Formula, Symmetry, Case, Theory, Remark, Result
Pt2Ag, P-3m1, -, MS0, -, V/N 15.2 Å^3/atom
InGa2PAs2, I-4m2, -, GFN1-xTB (tight binding), -, V/N 24.2 Å^3/atom
Cd4MgZnSe5Te, Cm, -3% biaxial strain in the (001) plane, r²SCAN0+SOC, -, calculated band gap 2.39 eV
Zr2MoC, P-6m2, -, PBEsol, -, V/N 16.3 Å^3/atom
Ruddlesden-Popper Sr3Fe2O6, I4/mmm, applied [001]–[110] shear of +4.5%, r2SCAN, not the ground state, magnetic moment 0.86 μB per atom
Pb7S2SeTe4, R3m, -, PBEsol, -, harmonic average of the effective mass of holes over crystal directions 0.128 m0; Voigt–Reuss–Hill shear modulus 28.45 GPa; modulus of elasticity (Hill average) 71.67 GPa; second-order elastic constant C11 86.23 GPa; second-order elastic constant C12 25.32 GPa
InAl2B2As5, R3m, +1.12% shear strain between [11-20] and [0001], r2SCAN, -, E_strained − E_unstrained 0.333 meV per atom; shear stress component 0.472 GPa
Ca2Co3Pt, R-3m, -, MACE-MPA-0 (machine-learned potential), without LO-TO splitting, ω_max(Γ) 203 1/cm